When H1 La2 Li1 O3 (Immm) is calculated with DFT (PBEsol), the volume is 12.1 Å³ per atom.
When C5H5NO3 (Pnma) (at 4 GPa) is calculated with rVV10 (remark: without LO-TO splitting), the highest optical phonon frequency at Γ is 3157 1/cm.
When intermetallic AuPd2In2 (I4mm) is calculated with DFT-LDA, the density of states within about 0.2 eV of the Fermi energy is 0.401 states/eV per atom.
We ran PET-MAD-S 1.6 (machine-learned potential) on Ge3 La4 Si1 Zn4 (C2) and found that its K_0 is 61 GPa.